First-principles data

Compound; Space group; System; Functional; Remark; Result
beta-SiC; -; interstitial N atom, 3C polytype, charge 0, C2v symmetry, local vibrational mode: the 3rd highest of 4; DFT (r2SCAN); -; change in harmonic vibrational frequency on ¹⁵N labelling of the ¹⁴N atom of the defect -25.3 cm-1
amorphous InGaZnO4 of low density (5.53 g/cm³); -; "Ga atom (bonded to 4 O; 3.00 Å from the defect) at an O vacancy with one H 2.7 Å away (charge -1; as H on metal; the missing O was bonded to 2 In and 1 Zn; the metals nearest to the vacant site are Zn at 1.7 Å, In at 1.7 Å, In at 2.3 Å, Zn at 3.2 Å and In at 3.3 Å)"; LAK on r2SCAN geometries; "such values missed their lab check; a learned potential made the glass; metals trap two of the electrons, and in HSE06 such forms are almost never as stable as charge +1"; ⁷¹Ga quadrupole coupling constant (C_Q) 21.0 MHz
adsorbate-free Mo (110) facet; -; "C atom (bonded to H, 2 C and Co, and to Mo of the surface; one of 2 alike) of intact adsorbed CoCp2, coverage 0.89 per nm²"; PBEsol ΔSCF on r2SCAN+rVV10 geometries; "its lab check passed, but had no case like this; partly dissociated, with a bond stretched by over 18%"; C 1s BE (vs. E_F, one-point calibration to experiment) 284.41 eV
the reaction CH2CNH* → CH2CN* + H* on Al/Ru-terminated RuAl(110); -; -; optB88-vdW//rev-vdW-DF2; not checked against measurements; ΔE_r (each adsorbed species calculated separately) 0.00 eV
a-In–Ga–Zn–O with cation ratio In:Ga:Zn = 3:1:2; -; "O atom (bonded to 1 In and 2 Ga; 2.68 Å from the defect) at an O vacancy with one H 2.8 Å away (charge -1; as H on metal; the missing O was bonded to 2 In, 1 Ga and 1 Zn; the metals nearest to the vacant site are In at 1.5 Å, In at 2.1 Å, Zn at 2.2 Å, Ga at 2.2 Å and Ga at 3.4 Å)"; HSE06 on r2SCAN geometries; "such values missed their lab check; a learned potential made the glass; metals trap two of the electrons, and in HSE06 such forms are almost never as stable as charge +1"; ¹⁷O quadrupolar coupling constant C_Q 5.45 MHz
tetragonal GeO2; -; interstitial Mn atom; hybrid DFT (HSE06); -; "d_min(Mn–O), q = +4 1.79 Å; d_min(Mn–O), q = +3 1.79 Å; d_min(Mn–O), q = +2 1.91 Å; d_min(Mn–O), q = +1 1.86 Å"
reaction Co(tmeda)Cl2* → Co(CH3N(CH3)CH2CHN(CH3)CH3)Cl2* + H* on Si-terminated CoSi2(111) precovered with 8.1 H per nm²; -; 1.49 nm² cell, tmeda: tetramethylethylenediamine; harmonic transition-state theory on optB88-vdW//rev-vdW-DF2; "the same calculation in rev-vdW-DF2 missed its lab check on clean surfaces' barriers; an adsorbed state may be short-lived; it may split as it lands; the layer has a lower arrangement that the search missed; the barrier may be too low, as DFT didn't follow the whole path; may be too fast, as any rise to the separated fragments isn't counted"; "log₁₀ of the forward rate constant k_f (s⁻¹) at 200 °C -5.2; log₁₀ of the forward rate constant k_f (s⁻¹) at 300 °C -1.8; log₁₀ of the forward rate constant k_f (s⁻¹) at 400 °C 0.7"
the reaction Rh(MeCp)(chd)* → Rh(cyclo[C(CH2)CHCHCHCH])(chd)* + H* on Rh(211) precovered with 7.9 NH per nm²; -; 1.78 nm² cell, chd: 1,3-cyclohexadiene; r2SCAN+rVV10//rev-vdW-DF2; "the same calculation in rev-vdW-DF2 missed its lab check on clean surfaces' barriers; the slab's lower magnetic state isn't used; it binds differently on the clean surface"; change in transition-state energy from the clean surface, with both energies relative to the gas 3.48 eV
gaseous SiBrI; -; name: bromoiodosilylene; binary-encounter-Bethe (BEB) theory on G0W0 levels//ωB97X-D3(BJ); not checked against measurements; "electron-impact ionisation rate coefficient for Maxwellian electrons at kT = 2 eV 6.9e-16 m³/s; electron-impact ionisation rate coefficient for Maxwellian electrons at kT = 3 eV 5e-15 m³/s; electron-impact ionisation rate coefficient for Maxwellian electrons at kT = 5 eV 2.8e-14 m³/s; electron-impact ionisation rate coefficient for Maxwellian electrons at kT = 10 eV 1.2e-13 m³/s"
CO(ad) on Ir(211) precovered with the same species at an areal density of 7.3 nm⁻²; -; 1.09 nm² cell; rev-vdW-DF2; "this method missed its lab check on clean surfaces; the layer rearranges into a higher form than its reference, and a lower one may exist; the layer has a lower arrangement that the search missed"; "energy of adsorption (negative = exothermic) -2.06 eV; adsorption energy penalty vs. the clean surface (positive = weaker binding) 0.40 eV"
bixbyite In2O3; Ia-3; Na on In's site, C2-symmetric In site, charge -2, no free-carrier scattering, 1e20 defects/cm³; HSE06 (partly with r2SCAN force constants) + T-matrix and Boltzmann transport; "the same calculation in r2SCAN missed its lab check on dopants that give free carriers; the defect's scattering is probably a little low; the change in the bonds probably reaches beyond the atoms calculated"; κ_L (300 K, defect IFC perturbation only) 11.1 W m⁻¹ K⁻¹
single Fe atom adsorbed at the B step edge (triangular microfacet) of Au(111); -; -; r2SCAN+rVV10; -; "minimum Au distance at the step's foot 2.49 Å; AIM atomic charge at the step's foot 0.77 e; magnitude of the Hirshfeld-partitioned spin moment at the step foot 3.43 μ_B"